Computed values

| Formula | Symmetry | Method | Result |
|---|---|---|---|
| tetragonal Pb₂AgY | #123 | DFT-r2SCAN | volume 25 Å3/atom |
| tetragonal sodium lanthanum tungstate (NaLaW₂O₈) | #82 | DFT-r2SCAN | net magnetic moment μ 0.0 μB/atom |
| rhombohedral ScMg₂SbO₆ | #146 | G0W0 from r2SCAN (with r2SCAN's spin-orbit coupling added) | smallest direct bandgap in single-shot GW (G₀W₀) with spin–orbit effects 6.59 eV; computed E_g,dir − E_g (G0W0+SOC) 0.07 eV |
| LuRh3B2 | P6/mmm | DFT-PBEsol | crystallographic density D_x 11.04 g/cm3; density of states at the Fermi level 0.35 per eV per atom |
| Na2SbAsSe4 | P-1 | r2SCAN+rVV10 | computed electronic band gap 1.0 eV |
| orthorhombic CaLiAs | #62 | DFT-r2SCAN | ε_∞ (r2SCAN) 7.88 |
| rhombohedral AgCaCl₃ | #161 | at 0 K, r2SCAN+rVV10 | maximum r_ij^S 2.87 pm/V; maximum clamped electro-optic figure of merit n³r 16.1 pm/V; maximum clamped electro-optic figure of merit n³r/ε (ε along the field) 1.94 pm/V |
| rhombohedral Be₃Li₂Si | #166 | DFT-r2SCAN | phonon-limited resistivity at room temperature along the most conductive direction (r2SCAN) 8.26 μΩ-cm; ratio of the largest to the smallest principal resistivity calculated with r2SCAN 1.23; phonon-limited resistivity at 77 K from the Ziman formula (r2SCAN) 0.35 μΩ-cm; temperature coefficient of the phonon-limited resistivity at room temperature 0.497 % per K; Drude relaxation time at room temperature (r2SCAN) 20.4 fs; unscreened plasma frequency ω_p from the r²SCAN functional 5.03 eV |